## OH-terminated α-cristobalite SiO₂(101) with 4.9 single Si-OH groups per nm², band of the antisymmetric N-C stretch of CH3 bonded to N (3 modes per cell) at the reacting site after the step La-O-H* + Hf(NMe2)4 → La-O-Hf(NMe2)3* + HNMe2 (earlier: LaCp3 binds at O-H and loses Cp as CpH, then H2O replaces the grafted group's Cp with OH, releasing CpH (twice)), A_cell = 1.6 nm²
DFT-PBEsol results
remark: another conformer than in r2SCAN+rVV10; other bonds also changed, which the equation doesn't show; the product may have lower forms
mean length of the bonds involved in the stretch: 1.449 Å

## (0001) surface of β-Si₃N₄ bearing 6.0 NH₂ and 6.0 NH per square nanometer, band of the antisymmetric Si-N stretch of NH bonded to two Si (one mode per cell) at the reacting site before the step Ru(dmbd)(CO)3 → Ru(dmbd)(CO)2* + CO (dmbd = 2,3-dimethylbutadiene), A_cell = 1.5 nm²
DFT-PBEsol results
mean length of the bonds involved in the stretch: 1.718 Å

## clean Si(111)-(2×2) adatom surface, band of the Si-H stretch of SiH bonded to three Si (one mode per cell) at the reacting site after the step SiH2Cl2(g) → SiHCl2* + H* (at an adatom and the nearest rest atom (bare Si and bare Si)), A_cell = 1.5 nm²
DFT-PBEsol results
remark: the product may have lower forms
mean length of the bonds involved in the stretch: 1.506 Å

## amorphous InGaZnO₄ with 6.9 OH/nm², band of the O-H stretch of weakly hydrogen-bonded OH bonded to two Zn (the higher in wavenumber of 2 such; one mode per cell) at the reacting site before the step O-MoO2Cl* + H2O → O-MoO2(OH)* + HCl (earlier: MoO2Cl2 binds at O-H and loses Cl as HCl), A_cell = 1.2 nm²
DFT-PBEsol results
remark: one small patch, and a learned potential made the glass
mean length of the bonds involved in the stretch: 0.977 Å